Calculated properties

Crystal & Space group & Theory & Average partial charge on potassium by Bader partitioning [e] & Average partial charge on silver by Bader partitioning [e] & Average partial charge on yttrium by Bader partitioning [e] & Average partial charge on sulfur by Bader partitioning [e] \\
\hline
KY2AgS4 & Cmcm & r2SCAN meta-GGA & 0.83 & 0.26 & 2.04 & -1.29 \\